Q: What does optB88-vdW//rev-vdW-DF2 give for Al(C₂H₅)₂Br on Al-terminated Al₃Ta(110) (remark: the same calculation in rev-vdW-DF2 missed its lab check on binding energies; some starts fell apart, so it may be short-lived)?
A: The harmonic Gibbs free energy of adsorption at 10 Pa and 200 °C is -0.33 eV, the harmonic Gibbs free energy of adsorption at 10 Pa and 300 °C is -0.05 eV and the harmonic Gibbs free energy of adsorption at 10 Pa and 400 °C is 0.23 eV.

Q: What does ωB97M-V without VV10//ωB97X-D3(BJ) give for gaseous TiCp(OH) (name: (cyclopentadienyl)(hydroxo)titanium) (remark: not checked against measurements)?
A: The static isotropic electronic polarizability α_iso is 13.7 Å3.

Task: estimate the HSE06 on r2SCAN geometries result for an H atom (neighbours Ga at 1.75 Å (which has 3 O); nearest O at 2.58 and 2.80 Å; H at 0.936 Å) at an O vacancy holding two H (charge +1; as H2; the missing O was bonded to 1 In and 2 Ga; nearest metals Ga at 1.9 Å, Ga at 2.2 Å, In at 2.4 Å, Ga at 3.3 Å and Ga at 3.6 Å) in amorphous In-Ga oxide (In:Ga = 1:5) (remark: not checked against measurements; a learned potential made the glass; this form is never the stable one in HSE06).
Answer: ¹H isotropic hyperfine coupling constant 180 MHz, principal hyperfine parameter Aii of ¹H (smallest in magnitude) 161 MHz, middle eigenvalue of the ¹H hyperfine matrix (ordered by magnitude) 161 MHz and A_max(¹H) (hyperfine principal value of largest magnitude) 219 MHz

Q: What does DD-PBE0 on HSE06 geometries give for C on Si's site next to a vacancy of O in alpha-quartz SiO2 (P3221) (charge -1, spin 1/2, about C1 symmetry, nucleus: Si with 3 O at 1.61 to 1.65 Å and 1 C at 1.87 Å, 1.87 Å from the atom with the most spin)?
A: The ∫(ρ↑ − ρ↓) dV over the atom's Voronoi cell is 0.040 electrons.